Compound  Space group  Method  Result
Ce$_{2}$ONTe  I$\bar{4}$m2  DFT (r2SCAN)  formation energy -2.49 eV/atom
AuAgLa$_{2}$  P2$_{1}$/m  DFT (r2SCAN)  mean Bader basin volume (La) 25.3 Å³; mean Bader basin volume (Ag) 30.1 Å³; mean Bader basin volume (Au) 31.9 Å³
CoZnRb$_{6}$O$_{5}$  Cm  r²SCAN+U  mean Bader basin volume (Rb) 26.9 Å³; mean Bader basin volume (Zn) 15.9 Å³; mean Bader basin volume (Co) 17.9 Å³; mean Bader basin volume (O) 18.9 Å³
Au$_{5}$Pd$_{6}$Sb  Immm  DFT (r2SCAN)  theoretical band gap with spin-orbit coupling 0.00 eV
Ag$_{3}$SbS$_{4}$  I$\bar{4}$2m  DFT (r2SCAN)  gap slope with pressure 0.8 meV/GPa; theoretical gap slope with log volume -0.04 eV; theoretical least direct gap slope with log volume -0.04 eV; hydrostatic bulk modulus 53.9 GPa
Y2Ag4Zn3  Fmmm  DFT (r2SCAN)  interband ε2 (0.5 eV) 71; interband ε2 (0.75 eV) 51; interband ε2 (1 eV) 37; interband ε2 (1.25 eV) 29; interband ε2 (1.5 eV) 20; interband ε2 (2 eV) 9.8
La$_{5}$Si$_{2}$As$_{2}$  Cmce  r²SCAN+rVV10  mean Bader basin volume (La) 24.3 Å³; mean Bader basin volume (Si) 29.8 Å³; mean Bader basin volume (As) 34.0 Å³
Ga$_{2}$Mg  P6$_{3}$/mmc  DFT (r2SCAN)  mean Bader basin volume (Mg) 6.8 Å³; mean Bader basin volume (Ga) 24.2 Å³
C$_{22}$H$_{18}$CoN$_{2}$O$_{10}$  P$\bar{1}$  r²SCAN+rVV10  volume 8.9 Å³/atom
La5Au2Si2  Cmce  DFT (r2SCAN)  mean Bader basin volume (La) 24.6 Å³; mean Bader basin volume (Au) 36.2 Å³; mean Bader basin volume (Si) 30.0 Å³
Cd$_{2}$PbCs$_{3}$Cl$_{9}$  P$\bar{3}$m1  r²SCAN+rVV10  mean Bader charge (Cs) 0.89 e; mean Bader charge (Pb) 1.33 e; mean Bader charge (Cd) 1.23 e; mean Bader charge (Cl) -0.72 e
MgNi2Sn  P63/mmc  DFT (r2SCAN)  unscreened plasma energy of free electrons 5.86 eV; least unscreened plasma energy over polarisations 4.55 eV; lowest plasmon 14.77 eV; plasmonic quality −ε1/ε2 at 633 nm 0.21; sunlight absorbed by an opaque piece 40 %; daylight through a 10 nm film 33 %